W (Im-3m), (110) surface, 15.6 Å film
functional: SevenNet-0 (machine-learned potential)
surface energy: 3.34 J/m²
experiment: W (Im-3m): mean surface energy 2.9 J/m² (crystal-vapor)

MgO(001) surface, 8.4 Å thick film
functional: PBE
remark: doubtful: it includes the strain energy of another functional's geometry
surface energy: 0.83 J/m²
experiment: surface energy 1.2 J/m² ((001) face, extrapolated to 0 K)

K$_4$PtPd(11$\bar{2}$0) surface (#166), 10.7 Å thick film
functional: PET-MAD-S 1.6 (machine-learned potential)
surface energy: 0.26 J/m²

Ag2CuSn (P21/m), (010) surface, 4.6 Å film
functional: PBEsol
surface energy: 0.87 J/m²

β-PtI$_2$(110) surface, 10.3 Å thick film
functional: PET-OMAD-S (machine-learned potential)
surface energy: 0.21 J/m²

ordered K$_{0.8}$Na$_{0.2}$Cl(001) surface (#87), 12.3 Å thick film
functional: MACE-MPA-0 (machine-learned potential)
surface energy: 0.13 J/m²

BeZnO$_2$(110) surface (#122), 7.6 Å thick film
functional: PBE
surface energy: 1.03 J/m²

ordered In$_{0.5}$Ga$_{0.5}$P(110) surface (#31), 7.1 Å thick film
functional: PBEsol
surface energy: 1.00 J/m²

Ag$_2$PdSn(11$\bar{2}$0) surface (#156), 9.2 Å thick film
functional: PET-OMAD-S (machine-learned potential)
surface energy: 0.71 J/m²

Pd$_2$Zn(010) surface (#62), 8.4 Å thick film
functional: PBE
surface energy: 1.31 J/m²

ordered Al$_{0.5}$Ga$_{0.5}$N(11$\bar{2}$0) surface (#156), 7.9 Å thick film
functional: PET-OMat-S (machine-learned potential)
surface energy: 1.96 J/m²

ZrSiC$_2$(11$\bar{2}$0) surface (#186), 4.9 Å thick film
functional: MACE-MPA-0 (machine-learned potential)
surface energy: 0.99 J/m²